Computed values

With PET-MAD, by classical dynamics at 300 K, we obtain for Sc2Pd2In [P4/mbm] (temperature: 1200) a linear thermal expansion coefficient at room temperature from molecular dynamics with a universal interatomic potential of 16.0 ×10⁻⁶ K⁻¹.